DFT results

r2SCAN predicts that a Ga atom (bonded to 4 O; 3.59 Å from the defect) at an O vacancy (charge 0; the missing O was bonded to 3 In and 1 Zn; nearest metals Zn at 1.6 Å, In at 1.6 Å, In at 2.3 Å, In at 2.5 Å and Ga at 3.6 Å) in am-InGaZnO4 (remark: not checked against measurements; a learned potential made the glass; with the core hole its sign may differ) has an initial-state Ga 1s binding energy relative to the average for gallium in the defect-free film of -0.05 eV and an initial-state Ga 1s core-level shift (CLS) from the same atom's binding energy in the pristine structure of 0.05 eV.